Task: estimate the DFT (PBEsol) result for the (001) face of MnP-type tungsten monophosphide (Pnma) (thickness t = 6.2 Å).
Answer: work function 4.93 eV

Task: estimate the AM05 result for a (100)-oriented slab of TiNbO<sub>4</sub> (approximately 10 Å in thickness, {110}-oriented in the parent tetragonal frame, selenium in place of the outermost oxygen).
Answer: work function 5.15 eV

Q: What does DFT-LDA give for the (100) face of tetragonal ordered Si<sub>1.5</sub>Ge<sub>0.5</sub>C (I-4m2) (thickness t = 9.8 Å)?
A: The work function is 4.73 eV.

Q: What does DFT-LDA give for a (010) film of AuSe (about 8 Å thick, with Cu for the outermost Au)?
A: The work function is 4.97 eV.

Task: estimate the DFT (PBE) result for the (110) face of tetragonal niobium monophosphide (I4<sub>1</sub>md) (thickness t = 5.9 Å).
Answer: work function 3.66 eV

Q: What does r2SCAN meta-GGA give for the (010) surface of Ti3CN2 (Cmmm) (12.7 Å film)?
A: The work function is 3.34 eV.

Q: What does DFT (PBE) give for In on the Mn site (In<sub>Mn</sub>) in a sheet of MnNiCl<sub>4</sub> (16.7% In doping)?
A: The work function is 5.25 eV.

Q: What does DFT-LDA give for the (0001) face of hexagonal MoSn<sub>2</sub> (P6<sub>2</sub>22) (thickness t = 4.9 Å)?
A: The work function is 4.64 eV.

Q: What does DFT-LDA give for a (100)-oriented slab of calcium monosilicide (ca. 11 Å thick, outermost calcium exchanged for barium)?
A: The work function is 2.91 eV.

Q: What does DFT (PBEsol) give for the (110) face of cubic VCoSi (F-43m) (thickness t = 5.7 Å)?
A: The work function is 4.50 eV.

Task: estimate the DFT (PBE) result for the (010) face of monoclinic NiAgAl<sub>2</sub> (C2/m) (thickness t = 4.3 Å).
Answer: work function 4.37 eV

Q: What does DFT (PBE) give for a (110)-oriented slab of CoFe (film thickness ~10 Å)?
A: The work function is 4.87 eV.

Q: What does DFT (PBE) give for the (10-10) face of delta′-niobium mononitride (thickness t = 5.2 Å)?
A: The work function is 3.52 eV.
Measurements on NbN (phase not stated) find a work function of 3.92 eV.

Q: What does BLYP give for the (11-20) face of rhombohedral Ti<sub>2</sub>PtNiGe<sub>2</sub> (R3m) (thickness t = 6.1 Å)?
A: The work function is 3.57 eV.

Q: What does r2SCAN+rVV10 give for a (100)-oriented slab of W<sub>2</sub>Ga<sub>5</sub> (ca. 14 Å thick, outermost gallium exchanged for germanium)?
A: The work function is 4.62 eV.

Task: estimate the DFT (PBEsol) result for the (100) surface of Mg3RuC4 (Immm) (3.4 Å film).
Answer: work function 2.94 eV

Q: What does DFT (PBE) give for the (0001) face of trigonal V<sub>2</sub>Mn (P-3m1) (thickness t = 5.2 Å) (remark: doubtful)?
A: The work function is 3.64 eV.

Task: estimate the DFT (PBEsol) result for the (110) face of cubic LiMgPdHg (F-43m) (thickness t = 6.9 Å).
Answer: work function 3.98 eV

Task: estimate the DFT (PBE) result for the (100) surface of NbMo (Cmmm) (11.3 Å film).
Answer: work function 3.76 eV

Task: estimate the DFT (PBEsol) result for the (001) surface of PdSb2 (C2/c) (12.0 Å film).
Answer: work function 4.53 eV

Task: estimate the r2SCAN meta-GGA result for the (010) face of Co2Si-type dinickel germanide (thickness t = 3.8 Å).
Answer: work function 4.75 eV

Task: estimate the DFT-LDA result for the (10-11) surface of Sn4As3 (R-3m) (10.7 Å film).
Answer: work function 4.61 eV

Q: What does DFT-LDA give for the (010) surface of Ta2NbCN2 (Amm2) (18.2 Å film)?
A: The work function is 4.69 eV.

Q: What does r2SCAN meta-GGA give for the (010) face of orthorhombic Fe<sub>3</sub>Co (Cmmm) (thickness t = 6.0 Å)?
A: The work function is 4.88 eV.

Q: What does r2SCAN meta-GGA give for a two-dimensional crystal of VSn<sub>2</sub>SSe<sub>5</sub> (remark: doubtful)?
A: The work function is 5.85 eV.

Task: estimate the RPBE result for a (10-10) film of SnCu (about 11 Å thick, with Al for the outermost Sn).
Answer: work function 4.00 eV

Task: estimate the DFT (PBE) result for the (100) face of tetragonal TaNbN (P4/nmm) (thickness t = 4.7 Å).
Answer: work function 3.79 eV

Q: What does r2SCAN meta-GGA give for the (11-20) surface of NaRuO2 (R-3m) (4.7 Å film)?
A: The work function is 2.81 eV.

Q: What does DFT-LDA give for the (110) surface of LiAg2Ge (Fm-3m) (11.4 Å film)?
A: The work function is 4.51 eV.

Task: estimate the rev-vdW-DF2 result for the (11-20) face of trigonal TaWMo (P3m1) (thickness t = 4.5 Å).
Answer: work function 4.85 eV

Q: What does DFT (PBEsol) give for the (11-20) surface of BaSi2 (P6/mmm) (6.1 Å film)?
A: The work function is 3.25 eV.

Q: What does DFT (PBE) give for the (100) face of tetragonal Pb<sub>3</sub>STe<sub>2</sub> (I4/mmm) (thickness t = 6.7 Å)?
A: The work function is 4.29 eV.